Compound  Space group  System  Method  Third-order force as a percentage of the second-order force for classical thermal displacements  Percentage contribution of four-phonon processes to the scattering of heat-carrying phonons  100 × κ$_C$/(κ$_P$ + κ$_C$)
Mg$_2$Sn$_3$O$_8$  C2/m, No. 12  at 600 K  r2SCAN  21  8  9
GaSiSe  R-3m, No. 166  at 300 K  r²SCAN+rVV10  16  10  0.00
NbPd$_2$  Immm, No. 71  at 300 K  r2SCAN  15  11  1
ZrSn$_2$O$_6$  P-31m, No. 162  at 600 K  r2SCAN  19  5  6
Ba$_3$MnSn$_2$O$_9$  P-3m1, No. 164  at 600 K  r²SCAN+U  22  10  19
Sr$_3$Ga$_3$NbSi$_2$O$_{14}$  P321, No. 150  at 300 K  r2SCAN  15  15  28
Sc$_2$O$_2$S  P-3m1, No. 164  at 300 K  r2SCAN  14  5  1
Rb$_2$CuVS$_4$  Fddd, No. 70  at 300 K  r²SCAN+rVV10  20  14  11